Task: estimate the DFT-HSE06 result for Ag4Al3GaTe8 (Cm) (remark: doubtful: it includes the strain energy of another functional's geometry).
Answer: mixing enthalpy with respect to Pmn21 AgAlTe$_2$ and Pmn21 AgGaTe$_2$ 0.041 meV atom⁻¹